Simulation summary

monoclinic hafnium(IV) oxide, pair made of H at an interstitial site and a Sr dopant on a Hf site, charge -1 | DFT-r2SCAN | net Bader charge of one oxygen atom located 1.2 Å from the centre of the defect -1.34 e | partial charge q from Bader analysis of one O atom 2.3 Å away from the defect center, the lower in signed value of 2 types there -1.35 e | net Bader charge of one oxygen atom located 2.3 Å from the center of the defect, for the higher-valued of 2 kinds of site there -1.28 e | net Bader charge of one oxygen atom located 2.4 Å from the centre of the defect -1.35 e | net Bader charge of one hafnium atom located 2.8 Å from the centre of the defect 2.64 e | net Bader charge of one oxygen atom located 2.8 Å from the centre of the defect -1.29 e